Simulation summary

rhombohedral Li2TaNbO6 (space group R3, #146), mobile holes (h⁺)
functional: r²SCAN+SOC
S (600 K, doping 1e+18 cm⁻³): 846 μV K⁻¹
S (600 K, doping 1e+19 cm⁻³): 648 μV K⁻¹
S (600 K, doping 1e+20 cm⁻³): 451 μV K⁻¹
S (600 K, doping 1e+21 cm⁻³): 261 μV K⁻¹

orthorhombic LaTaO4 (space group Pbca, #61), mobile holes (h⁺)
functional: r²SCAN+SOC
S (600 K, doping 1e+18 cm⁻³): 759 μV K⁻¹
S (600 K, doping 1e+19 cm⁻³): 561 μV K⁻¹
S (600 K, doping 1e+20 cm⁻³): 364 μV K⁻¹
S (600 K, doping 1e+21 cm⁻³): 177 μV K⁻¹

monoclinic Ba2Cu2ZrS5 (space group C2/m, #12), electron transport
functional: r²SCAN+SOC
remark: The undoped crystal's own electrons and holes change the coefficient by 10 μV/K or more up to 10¹⁹ per cm³ at 600 K and up to 10²⁰ at 900 K, and the second set's often at heavier doping and lower temperature too. Those values hang on the gap, and on giving electrons and holes the same relaxation time. r2SCAN usually makes a gap too narrow. HSE06 gives these bands a gap of 0.95 eV
S (600 K, doping 1e+18 cm⁻³): -139 μV K⁻¹
S (600 K, doping 1e+19 cm⁻³): -330 μV K⁻¹
S (600 K, doping 1e+20 cm⁻³): -207 μV K⁻¹
S (600 K, doping 1e+21 cm⁻³): -60 μV K⁻¹

tetragonal CoPdP (space group P4/nmm, #129), electron transport
functional: HSE06+SOC
S (600 K, doping 1e+18 cm⁻³): -17 μV K⁻¹
S (600 K, doping 1e+19 cm⁻³): -17 μV K⁻¹
S (600 K, doping 1e+20 cm⁻³): -18 μV K⁻¹
S (600 K, doping 1e+21 cm⁻³): -23 μV K⁻¹

β-HfMo2O8 (space group C2/c), electrons
functional: r²SCAN+SOC
S (600 K, doping 1e+18 cm⁻³): -697 μV K⁻¹
S (600 K, doping 1e+19 cm⁻³): -499 μV K⁻¹
S (600 K, doping 1e+20 cm⁻³): -305 μV K⁻¹
S (600 K, doping 1e+21 cm⁻³): -136 μV K⁻¹

Dy2O3 (space group P-3m1), holes
functional: HSE06
S (600 K, doping 1e+18 cm⁻³): 682 μV K⁻¹
S (600 K, doping 1e+19 cm⁻³): 485 μV K⁻¹
S (600 K, doping 1e+20 cm⁻³): 301 μV K⁻¹
S (600 K, doping 1e+21 cm⁻³): 170 μV K⁻¹

alpha-AuSe (space group C2/m, #12), mobile holes (h⁺)
functional: HSE06+SOC
S (600 K, doping 1e+18 cm⁻³): -22 μV K⁻¹
S (600 K, doping 1e+19 cm⁻³): -22 μV K⁻¹
S (600 K, doping 1e+20 cm⁻³): -16 μV K⁻¹
S (600 K, doping 1e+21 cm⁻³): 31 μV K⁻¹

rhombohedral TlTbTe2 (space group R-3m, #166), electron transport
functional: r²SCAN+SOC
remark: The undoped crystal's own electrons and holes change the coefficient by 10 μV/K or more up to 10¹⁸ per cm³ at 600 K and up to 10¹⁹ at 900 K, and the second set's often at heavier doping and lower temperature too. Those values hang on the gap, and on giving electrons and holes the same relaxation time. r2SCAN usually makes a gap too narrow. In the DFT code and without spin-orbit coupling, HSE06 gives these bands a gap of 0.94 eV
S (600 K, doping 1e+18 cm⁻³): -654 μV K⁻¹
S (600 K, doping 1e+19 cm⁻³): -490 μV K⁻¹
S (600 K, doping 1e+20 cm⁻³): -293 μV K⁻¹
S (600 K, doping 1e+21 cm⁻³): -105 μV K⁻¹

tetragonal Al2SiS (space group I-42d, #122), mobile holes (h⁺)
functional: r²SCAN+SOC
S (600 K, doping 1e+18 cm⁻³): 750 μV K⁻¹
S (600 K, doping 1e+19 cm⁻³): 552 μV K⁻¹
S (600 K, doping 1e+20 cm⁻³): 358 μV K⁻¹
S (600 K, doping 1e+21 cm⁻³): 187 μV K⁻¹

orthorhombic Ag2Si2O5 (space group Pbcn, #60), electron transport
functional: HSE06+SOC
S (600 K, doping 1e+18 cm⁻³): -522 μV K⁻¹
S (600 K, doping 1e+19 cm⁻³): -326 μV K⁻¹
S (600 K, doping 1e+20 cm⁻³): -145 μV K⁻¹
S (600 K, doping 1e+21 cm⁻³): -41 μV K⁻¹

orthorhombic Sr2LaTa3O11 (space group Immm, #71), electron transport
functional: HSE06+SOC
S (600 K, doping 1e+18 cm⁻³): -663 μV K⁻¹
S (600 K, doping 1e+19 cm⁻³): -465 μV K⁻¹
S (600 K, doping 1e+20 cm⁻³): -272 μV K⁻¹
S (600 K, doping 1e+21 cm⁻³): -107 μV K⁻¹

rhombohedral Hg5Te4Se (space group R3m, #160), electron transport
functional: HSE06+SOC
S (600 K, doping 1e+18 cm⁻³): -53 μV K⁻¹
S (600 K, doping 1e+19 cm⁻³): -98 μV K⁻¹
S (600 K, doping 1e+20 cm⁻³): -43 μV K⁻¹